Simulation summary

* bare W(110), reaction MoO2Br2 → MoO2Br* + Br* at a full inhibitor layer of butanethiol (bound by BuSH → C4H9S* + ½ H2; 6.1 per nm²), 1.48 nm² cell, gas at 10 Pa: transition-state theory on r²SCAN+rVV10 (remark: not checked against measurements; from a constrained structure, not a true saddle; the adsorbed precursor is ionized, so this holds only at about one per cell; the inhibitors move aside, over an unknown barrier; the top may be a constrained point on the way into the layer; with estimated vibrations) k_B T² d ln k/dT for the reaction from the adsorbed state at 400 °C 2.69 eV, log10 of the pre-exponential factor for the reaction from the adsorbed state in s⁻¹ at 400 °C 12.2, base-10 logarithm of the unimolecular rate constant from the adsorbed state in s⁻¹ at 400 °C -8.0
* amorphous Al2O3 with 7.2 OH per nm², reaction C8H11O3Si* + H* → C8H12O3Si at a full inhibitor layer of trimethoxy(phenyl)silane (bound by SiPh(OMe)3 + H* → SiC8H11O2* + CH4O; 1.8 per nm²), 1.11 nm² cell: transition-state theory on HSE06-D3(BJ)//r²SCAN+rVV10 (remark: r2SCAN+rVV10 missed its lab check on layers' densities and losses; one patch of a glass that a learned potential made; the slab has a lower form) log10 of the net rate per site in s⁻¹ at 150 °C, ignoring competing reactions -4.2, log10 of the net rate per site in s⁻¹ at 250 °C, ignoring competing reactions 0.6, log10 of the net rate per site in s⁻¹ at 350 °C, ignoring competing reactions 3.8, log10 of the net rate per site in s⁻¹ at 450 °C, ignoring competing reactions 6.1
* bare Ru(0001) surface, reaction C2H5S* + H2 → C2H6S + H* at a full inhibitor layer of diethyl sulfide (bound by Et2S → C2H5S* + C2H5*; 2.5 per nm²), cell footprint 1.57 nm², gas pressure set to 10 Pa: transition-state theory on r²SCAN+rVV10 (remark: this method missed its lab check on layers' densities and losses; a bond of the adsorbed molecule is much longer than in the gas; the reference surface relaxed to a lower form) k_B T² d ln k/dT for the reaction from the adsorbed state at 250 °C 1.39 eV, log10 of the pre-exponential factor for the reaction from the adsorbed state in s⁻¹ at 250 °C 12.4, base-10 logarithm of the unimolecular rate constant from the adsorbed state in s⁻¹ at 250 °C -0.9
* adsorbate-free (010) face of NiSi (Miller indices referred to the Pnma cell with b shortest), reaction Ru(EtCp)2 → Ru(EtCp)* + EtCp* (Ru(EtCp)2 = bis(ethylcyclopentadienyl)ruthenium) at a full inhibitor layer of (dimethylamino)trimethylsilane (bound by SiMe3(NMe2) → SiC5H14N* + ½ H2; 0.9 per nm²), A = 1.13 nm² per cell: r²SCAN+rVV10 (remark: not checked against measurements; the slab has a lower form) reaction energy before product desorption, relative to the separated reactants -1.50 eV
* clean TiN (100) facet, inhibitor layer of iodoethane (bound by EtI → C2H5* + I*), A = 1.78 nm² per cell: optB88-vdW//r²SCAN+rVV10 (remark: r2SCAN+rVV10 missed its lab check on layers' densities and losses; its electronic state is in doubt) incremental reaction energy per molecule from 0 to 0.6 molecules per nm² -1.99 eV
* Si(100)-(2×1), with one H on each dimer atom, carrying the product of Si-H* + Mo(NMe2)4 → Si-Mo(NMe2)3* + HNMe2, reaction Mo(NMe2)3* + H2 → MoH(NMe2)2* + HNMe2, A = 1.18 nm² per cell: HSE06-D3(BJ)//r²SCAN+rVV10 (remark: not checked against measurements; the precursor's own reaction is doubtful) reaction energy before product desorption, relative to the separated reactants 0.02 eV, ΔE_rxn (separated reactants → separated products) 0.83 eV, reaction energy for desorption of the gaseous product 0.81 eV
* amorphous HfO2 with 6.7 OH per nm², reaction O-H* + Ge2H6 → O-GeH3* + GeH4, 1.19 nm² cell, gas at 10 Pa: transition-state theory on optB88-vdW//r²SCAN+rVV10 (remark: r2SCAN+rVV10 missed its lab check on sticking probabilities; a higher saddle may lie on the way; an approximate top, which may be no true saddle; one patch of a glass that a learned potential made) k_B T² d ln k/dT for the reaction from the adsorbed state at 250 °C 0.97 eV, base-10 logarithm of the unimolecular rate constant from the adsorbed state in s⁻¹ at 250 °C 1.5, log10 of the backward rate constant (s⁻¹) at 250 °C 2.8, log10 of the fraction of impinging molecules that react at 250 °C -8.3
* amorphous Si3N4 with 4.3 NH2 and 4.3 NH per nm², carrying the product of CoCp(CO)2 → Co(C5H5)(CO)* + CO, H2 adsorbed, A = 1.16 nm² per cell: r²SCAN+rVV10 (remark: one patch of a glass that a learned potential made; the precursor's own reaction is doubtful; the slab has a lower form) change in surface dipole moment per simulation cell upon adsorption (positive when its positive end faces outward) 0.01 e Å, ZPE correction to the adsorption energy 0.07 eV, harmonic-limit adsorption entropy at 250 °C, 1 bar -85 J/(mol K)